Calculated properties

Within DFT (r2SCAN), B20 CoSi (-1% uniaxial strain along [111]) is found to have a volume of 10.5 Å³/atom.